Computed values

We ran GGA-PBEsol on the Heusler AlFe₂Mn (110) surface (slab thickness = 7.9 Å) (remark: not the ground state) and found that its mean distance to the nearest neighbour is 2.394 Å, its distance between the film's outermost nuclei is 6.316 Å and its shortest distance between two atoms is 2.350 Å.
We ran r2SCAN meta-GGA on the AlGaAsSb (010) surface in Pmc2₁ (slab thickness = 14.4 Å) and found that its electron affinity is 4.25 eV.
When the Ag₃LiCl₄ (100) surface in I4̄2m (slab thickness = 5.8 Å) is calculated with HISS+SOC, the calculated band gap is 4.56 eV.
We ran PET-OMat-S (machine-learned potential) on Cu₈Ti in I4/mmm and found that its energy of formation is 0.01 eV per atom.